Calculated properties

AlCr2Se4 in Fd-3m
functional: r2SCAN with spin–orbit coupling
orbital moments (spins along a, Cr): -0.007 μB
orbital moments (spins along a, Se): 0.003 μB

Ca2Rh5InB2 in P4/mbm
functional: r2SCAN meta-GGA
electrons per atom (filled shells, Rh 4d): 8.4
band centre from the Fermi level (filled shells, Rh 4d): -2.54 eV
electrons per atom (filled shells, In 5s): 1.1
band centre from the Fermi level (filled shells, In 5s): -6.27 eV
electrons per atom (filled shells, In 5p): 2.3
band centre from the Fermi level (filled shells, In 5p): -2.96 eV

Zn2Pd3Sr in P6/mmm, no. 191
functional: r2SCAN meta-GGA
electrons per atom (filled shells, Pd 4d): 9.6
band centre from the Fermi level (filled shells, Pd 4d): -2.92 eV
electrons per atom (filled shells, Zn 3d): 10
band centre from the Fermi level (filled shells, Zn 3d): -7.33 eV

Ga2Zn2La in P4/nmm, no. 129
functional: r2SCAN meta-GGA
permittivity at 633 nm (ε1): 1.2
permittivity at 633 nm (ε2): 25

Pt4Sc3Ca in P4/mmm, no. 123
functional: r2SCAN meta-GGA
interband ε2 (0.5 eV): 38
interband ε2 (0.75 eV): 31
interband ε2 (1 eV): 27
interband ε2 (1.25 eV): 20
interband ε2 (1.5 eV): 12
interband ε2 (2 eV): 8.7

CdAs in Pbca, no. 61
functional: r2SCAN meta-GGA
electrons per atom (filled shells, Cd 4d): 10
band centre from the valence band top (filled shells, Cd 4d): -8.97 eV
electrons per atom (filled shells, As 4s): 1.8
band centre from the valence band top (filled shells, As 4s): -10.92 eV
electrons per atom (filled shells, As 4p): 4.1
band centre from the valence band top (filled shells, As 4p): -2.83 eV

Na2CrO4·4H2O in P2_1/c, no. 14
functional: r2SCAN meta-GGA
mean electron mass: 41.00 electron masses

Zn3Pd2Zr in P6/mmm, no. 191
functional: r2SCAN meta-GGA
mean Bader basin volume (Zr): 16.3 Å³
mean Bader basin volume (Pd): 18.4 Å³
mean Bader basin volume (Zn): 14.0 Å³